DFT results

Pb₃ZnO₄ (space group P4̄3n, cubic)
functional: r²SCAN
magnetization M: 0.0 μ_B/atom

Li3Ni7TiO11 (space group P1)
functional: r²SCAN
magnetization M: 0.0 μ_B/atom

Sc₄NiIr₂ (space group R3̄m, rhombohedral)
functional: r²SCAN
magnetization M: 0.0 μ_B/atom

SrCuPF (space group P4/nmm, tetragonal)
functional: r²SCAN+rVV10
magnetization M: 0.0 μ_B/atom

BaMgI₄ (space group Pnma, orthorhombic)
functional: r²SCAN+rVV10
magnetization M: 0.0 μ_B/atom

Be₃P₂ (space group Ibam, orthorhombic)
functional: r²SCANh
magnetization M: 0.0 μ_B/atom

PbSnTe₂ (space group R3̄m, rhombohedral)
functional: r²SCAN+rVV10
magnetization M: 0.0 μ_B/atom

Bi₂SiTe₄ (space group R3̄m, rhombohedral)
functional: r²SCAN+rVV10
magnetization M: 0.0 μ_B/atom

TaO(AsO₄) (space group Cc, monoclinic)
functional: r²SCAN
magnetization M: 0.0 μ_B/atom

HgSb₂ (space group Pna2₁, orthorhombic)
functional: r²SCAN
magnetization M: 0.0 μ_B/atom

ZnTe2 (space group Pa-3)
functional: r²SCAN
magnetization M: 0.0 μ_B/atom

Cs₃Bi₂NbV₂O₁₂ (space group Cc, monoclinic)
functional: r²SCAN
magnetization M: 0.0 μ_B/atom

LiCu3Hf2O6 (space group P63/mcm)
functional: r²SCAN+U
magnetization M: 0.0 μ_B/atom

Hf2CSe (space group P63/mmc)
functional: r²SCAN
magnetization M: 0.0 μ_B/atom

Si₃C₂ (space group I4₁/amd, tetragonal)
functional: r²SCAN+rVV10
magnetization M: 0.0 μ_B/atom

Fe2VF6 (space group P42/mnm)
functional: r²SCAN+U
magnetization M: 0.0 μ_B/atom

In₅S₅Br (space group Pmn2₁, orthorhombic)
functional: r²SCAN+rVV10
magnetization M: 0.0 μ_B/atom

Rb₁₀Ca₂O₇ (space group C2, monoclinic)
functional: r²SCAN
magnetization M: 0.0 μ_B/atom

HgBe₅I₁₂ (space group P1, triclinic)
functional: r²SCAN
magnetization M: 0.0 μ_B/atom

CuP₂ (space group P2₁/c, monoclinic)
functional: r²SCAN
magnetization M: 0.0 μ_B/atom

LuAgV₂Te₄ (space group P2₁/m, monoclinic)
functional: r²SCAN
magnetization M: 0.0 μ_B/atom

ordered Ta₀.₅Nb₀.₅Ni₃ (space group P4/mmm, tetragonal)
functional: r²SCAN
magnetization M: 0.0 μ_B/atom

CsZn2As2 (space group I4/mmm)
functional: r²SCAN
magnetization M: 0.0 μ_B/atom

ZnIn₂Mo₃N₆ (space group R3m, rhombohedral)
functional: r²SCAN+rVV10
magnetization M: 0.0 μ_B/atom

CdI2-type TiCl2 (space group P-3m1)
functional: HSE06+D3
remark: the magnetic order is undecided
magnetization M: 0.0 μ_B/atom

Nd₂BiTe₄ (space group Imma, orthorhombic)
functional: r²SCAN+rVV10
remark: 4f moments left out
magnetization M: 0.0 μ_B/atom

SnSb (space group P6₃/mmc, hexagonal)
functional: r²SCAN+rVV10
magnetization M: 0.0 μ_B/atom

Sr₃Ca₆Sn₂GeS₁₂ (space group P3m1, trigonal)
functional: r²SCAN+rVV10
magnetization M: 0.0 μ_B/atom

Mg₄Be₁₆Se₁₇S₃ (space group P4̄m2, tetragonal)
functional: r²SCAN+rVV10
magnetization M: 0.0 μ_B/atom

TiNiSb (space group P6₃mc, hexagonal)
functional: r²SCAN+rVV10
magnetization M: 0.0 μ_B/atom

Y2S3 (space group P-4m2)
functional: r²SCAN
magnetization M: 0.0 μ_B/atom

ScV3B8 (space group P6/mmm)
functional: r²SCAN
magnetization M: 0.0 μ_B/atom